The reaction O-H* + MoO2Br2 → O-MoO2Br* + HBr at a full inhibitor layer of bis(dimethylamino)dimethylsilane (bound by SiMe2(NMe2)2 + H* → SiC4H12N* + C2H7N; 2.1 per nm²) on amorphous SiO2 with 4.1 OH per nm² (1.45 nm² cell, gas at 10 Pa) was studied in transition-state theory on r²SCAN+rVV10 (remark: not checked against measurements; an unconfirmed saddle; one patch of a glass that a learned potential made; the slab has a lower form; with estimated vibrations), where its lg(r_net / s⁻¹) per site, competing pathways excluded, T = 250 °C equals -0.3, its lg(r_net / s⁻¹) per site, competing pathways excluded, T = 400 °C equals -0.5 and its lg(r_net / s⁻¹) per site, competing pathways excluded, T = 550 °C equals -0.6. the reaction SiHI* → SiI* + H* on Si-terminated MnP-type RhSi(011) (axes b < a < c) was studied in r²SCAN+rVV10//rev-vdW-DF2 (remark: not checked against measurements), where its reaction energy relative to isolated adsorbed species, without coadsorbate interactions equals 0.16 eV. interstitial nitrogen at the Σ = 5 (310)[001] symmetrical tilt grain boundary in Al₃Sc (L12 structure) (most energetically favourable interstice, solute density of one atom per 1.06 nm²) was studied in DFT (r2SCAN) (remark: not checked against measurements), where its interstitial segregation energy with respect to bulk Al₃Sc (negative if segregation is exothermic) equals -1.18 eV. Within PBEsol on rescaled r²SCAN geometries, a free-standing 0.68 nm thick (110) film of Ir [Fm-3m] (5 atomic layers, with 9.5 Cl atoms/nm² adsorbed in an ordered layer on the top face) (remark: functionals differ widely on its moments) is found to have a Fermi-level DOS normalized per conductor atom of 1.54 states/(eV atom). Substitutional Nb on the C site in 4H-silicon carbide [P6₃mc, hexagonal] (off-center Nb_C at the k site of the 4H polytype, +2 charge state with 1 unpaired electron, without free-carrier scattering, isotropic average) was studied in HSE06 (partly with r²SCAN force constants) + T-matrix and Boltzmann transport (remark: the same calculation in r2SCAN missed its lab check on dopants that give free carriers; the defect's scattering is probably a little low; leaves out scattering by the defect's spin or reorientation; from a small supercell, whose images affect the defect strongly), where its defect concentration for a 10% reduction in lattice thermal conductivity at 300 K equals 1.2e+18 cm⁻³ and its defect concentration for a 50% reduction in lattice thermal conductivity at 300 K equals 2.4e+19 cm⁻³. Substitutional Ir on the Al site in aluminum nitride (atoms exchanged with reservoirs of the pure elements) was studied in hybrid DFT (HSE06) (remark: a hybrid suits this metal reservoir poorly; not checked against measurements), where its defect formation enthalpy with the Fermi energy at midgap equals 7.47 eV, its most stable charge state with the Fermi level at midgap equals 0.00 e, its defect formation energy ΔHD,q (q = +2, EF = EV) equals 3.64 eV, its defect formation energy ΔHD,q (q = +1, EF = EV) equals 5.20 eV, its defect formation energy ΔHD,q (q = 0, EF = EV) equals 7.47 eV and its defect formation energy ΔHD,q (q = -1, EF = EV) equals 10.66 eV. gaseous SnBr2⁻ (doublet, anion of: tin dibromide) was studied in ωB97X-D3(BJ), where its harmonic vibrational wavenumber (mode 1 of 3, in increasing order) equals 66 1/cm, its harmonic vibrational wavenumber (mode 2 of 3, in increasing order) equals 194 1/cm and its harmonic vibrational wavenumber (mode 3 of 3, in increasing order) equals 209 1/cm. Within RPBE//rev-vdW-DF2, CH3CH2CHC adsorbed on N/Ti-terminated TiN(100) (remark: the same calculation in rev-vdW-DF2 missed its lab check) is found to have a formation energy (reference species: CH₄(g), H₂(g)) of 5.50 eV. Within r²SCAN+rVV10, the reaction Y-O + HF → Y-F + H-O of one molecule with one Y-O bond in Y₂O₃ in the amorphous state (at one 2.19 Å bond picked as typical, with the attacked Y bonded to 6 O, and the leaving O to 4 Y at angles of 107°, 110° and 133° to the bond, in the product) (remark: a learned potential made the glass; other bonds change too; the molecule falls apart with no barrier; the attacked bond doesn't fully break) is found to have an atoms-in-molecules (AIM) charge on the Y undergoing attack of 2.18 e, a net atomic charge of the leaving O from Bader analysis of -1.42 e, a Bader charge on the F atom of the molecule of -0.85 e and a Bader charge on the transferred H atom of 0.61 e. A Zn atom (bonded to 4 O at 1.89 to 2.02 Å) in InGaZnO₄ (amorphous, low density, 5.24 g/cm³) (pristine structure from quench run 3) was studied in HSE06 on r²SCAN geometries (remark: such values missed their lab check; a learned potential made the glass), where its C_Q (e²qQ/h) of ⁶⁷Zn equals 22.5 MHz. palladium [Fm3̄m, cubic] (under uniaxial tension along [110], all other stress components relaxed) was studied in DFT (PBEsol) (remark: the same calculation in r2SCAN missed its lab check), where its ideal tensile strength σ_ideal at the first Cauchy stress maximum equals 4.77 GPa. an individual Ir atom on an uncovered TiC(100) substrate was studied in transition-state theory on RPBE with r²SCAN+rVV10's prefactor (remark: the same calculation in r2SCAN+rVV10 missed its lab check on barriers), where its k_hop per path along the easiest direction (T = 25 °C) equals 1.8e+07 s⁻¹, its k_hop per path along the easiest direction (T = 100 °C) equals 2e+08 s⁻¹, its k_hop per path along the easiest direction (T = 250 °C) equals 3.3e+09 s⁻¹ and its k_hop per path along the easiest direction (T = 400 °C) equals 1.5e+10 s⁻¹.